formula	symmetry	functional	remark	m_e* [m_0]
Ca3Sn2O7	I4/mmm	OFR2	-	0.34
NaLaIn₂Cl₆	R3	DFT (PBEsol)	doubtful	6.50